First-principles data

r2SCAN meta-GGA run on ordered Zr0.5Ti0.5C (space group R-3m) finished: ρ = 5.83 g/cc, energy relative to competing phases = 64 meV/atom, cohesive energy of the solid = 7.33 eV atom⁻¹, Fermi-level density of states = 0.13 per eV per atom